Crystal; Case; Theory; Remark; Ru 3d5/2 binding energy shift relative to the substrate peak [eV]; Initial-state part of BE(Ru 3d5/2) − BE(substrate Ru 3d5/2) [eV]; Core-hole screening contribution to the Ru 3d5/2 BE shift relative to the substrate signal [eV]
bare RuAl(110); "surface Ru atom (bonded to H, 6 Al and 4 Ru, and to Si of the adsorbate; 0.1 Å above the adsorbate-free surface's top heavy atom; one of 4 alike) beside reacted Si2H6 (split into 2 × SiH (on Ru) and 4 × H (on Ru)), coverage 1.00 per nm²"; r²SCAN ΔSCF on r²SCAN+rVV10 geometries; "its lab check passed, but had no case like this; other products may be lower"; 0.38; 0.28; 0.10